{"formula": "La2ScAlO6", "sg": "P4/mmm", "xc": "PBE", "remark": "doubtful: it includes the strain energy of another functional's geometry", "ΔEf [eV atom⁻¹]": -3.38}
{"formula": "Hf3NbO8", "sg": "P2/m", "xc": "PBE", "mean distance between the hafnium site and the 6 closest atoms [angstrom]": 2.100}